DFT results

Sc3As2S in P-3m1, (10-10) surface, 6.5 Å film | r2SCAN+D3(BJ) | surface energy 2.20 J/m²
CoAlGe(100) surface in P4/nmm, #129, 11.7-Å-thick slab | rVV10+SOC (remark: doubtful: it includes the strain energy of another functional's geometry) | surface energy 1.41 J/m²
SrHN(001) surface in Cmcm, #63, 13.6-Å-thick slab | DFT (PBEsol) | surface energy 0.34 J/m²
BaAu5 in P6/mmm, (10-10) surface, 16.0 Å film | HISS (remark: doubtful: it includes the strain energy of another functional's geometry) | surface energy 0.88 J/m²
Ni₃AuSn₆(112̄0) surface in R3̄m, #166, 6.4-Å-thick slab | MACE-MPA-0 (machine-learned potential) | surface energy 0.67 J/m²
SrCaInN in Cmcm, (001) surface, 4.9 Å film | DFT (PBEsol) | surface energy 0.61 J/m²
Ag₂Cu₃(110) surface in P4/mmm, #123, 7.9-Å-thick slab | hybrid DFT (HSE06) (remark: doubtful: it includes the strain energy of another functional's geometry) | surface energy 1.08 J/m²
Ba₂SrS₃(101̄0) surface in P3̄m1, #164, 3.8-Å-thick slab | DFT (r2SCAN) | surface energy 0.79 J/m²
HfAu4Ga in Cmmm, (100) surface, 4.9 Å film | DFT (PBEsol) | surface energy 1.08 J/m²
Ir₂Ni(100) surface in Immm, #71, 12.1-Å-thick slab | rev-vdW-DF2 (remark: doubtful: it includes the strain energy of another functional's geometry) | surface energy 3.10 J/m²
Ba₄LaO₅(100) surface in I4, #79, 12.8-Å-thick slab | SevenNet-l3i5 (machine-learned potential) | surface energy 0.23 J/m²
NbMo₄(010) surface in Fmmm, #69, 6.7-Å-thick slab | hybrid DFT (HSE06) (remark: doubtful: it includes the strain energy of another functional's geometry) | surface energy 3.20 J/m²
La₃CSb(101̄0) surface in P6₃/mmc, #194, 18.1-Å-thick slab | hybrid DFT (HSE06) (remark: doubtful: it includes the strain energy of another functional's geometry) | surface energy 0.55 J/m²
V₂Se₃(010) surface in Cm, #8, 15.5-Å-thick slab | DFT (PBEsol) | surface energy 0.39 J/m²
Zr₂IrPtSi₂(100) surface in Pmn2₁, #31, 7.8-Å-thick slab | HSEsol (remark: doubtful: it includes the strain energy of another functional's geometry) | surface energy 2.79 J/m²
ZrIrAs(101̄0) surface in P6̄2m, #189, 5.7-Å-thick slab | PET-MAD-S 1.6 (machine-learned potential) (remark: doubtful: the cells may differ in a second way, such as a distortion that only some of them made, so their differences needn't come from the stated change) | surface energy 1.90 J/m²
Pt₃Pd(0001) surface in P6₃/mmc, #194, 9.3-Å-thick slab | r2SCAN+D3(BJ)-ATM | surface energy 1.68 J/m²
Sr₂GeNAs(010) surface in P2₁/m, #11, 3.9-Å-thick slab | DFT (r2SCAN) | surface energy 0.48 J/m²
Mo₃Ru₅(112̄0) surface in P6̄m2, #187, 5.5-Å-thick slab | DFT (r2SCAN) | surface energy 2.95 J/m²
CuPSe(001) surface in Pnma, #62, 10.7-Å-thick slab | DFT (r2SCAN) | surface energy 1.09 J/m²
Ba5Mg in P4/mmm, (110) surface, 6.1 Å film | PET-MAD-S 1.6 (machine-learned potential) | surface energy 0.31 J/m²
NiAuAgIn₂(112̄0) surface in P3m1, #156, 8.8-Å-thick slab | hybrid DFT (HSE06) (remark: doubtful: it includes the strain energy of another functional's geometry) | surface energy 0.85 J/m²
Rh₂Pt₃(001) surface in I4/mmm, #139, 9.7-Å-thick slab | vdW-DF2 (remark: doubtful: it includes the strain energy of another functional's geometry) | surface energy 1.08 J/m²
V₃CoNi₂(110) surface in P4/mmm, #123, 7.1-Å-thick slab | PET-OMat-S (machine-learned potential) | surface energy 2.70 J/m²
Fe2Pd6Ag in C2/m, (001) surface, 7.6 Å film | DFT (LDA) (remark: doubtful: it includes the strain energy of another functional's geometry) | surface energy 2.47 J/m²
HfTiPd₄Al₂(112̄0) surface in P6̄m2, #187, 6.3-Å-thick slab | DFT (r2SCAN) | surface energy 1.88 J/m²
AgCd2GaSe4 in Cm, (010) surface, 6.3 Å film | r2SCAN+D4 (remark: doubtful: it includes the strain energy of another functional's geometry) | surface energy 0.39 J/m²
YIrSi3 in I4mm, (100) surface, 4.2 Å film | DFT (PBEsol) | surface energy 1.53 J/m²
La₃CuO₆(110) surface in P2/m, #10, 12.6-Å-thick slab | DFT (PBEsol) | surface energy 0.74 J/m²
BaMg₂Ge₂(100) surface in I4/mmm, #139, 6.9-Å-thick slab | hybrid DFT (HSE06) (remark: doubtful: it includes the strain energy of another functional's geometry) | surface energy 0.95 J/m²
Sc₂BiSe(101̄0) surface in R3̄m, #166, 4.6-Å-thick slab | DFT (r2SCAN) | surface energy 0.72 J/m²
La₄Au₂Ag₃(112̄0) surface in P3̄m1, #164, 10.2-Å-thick slab | BLYP (remark: doubtful: it includes the strain energy of another functional's geometry) | surface energy 0.69 J/m²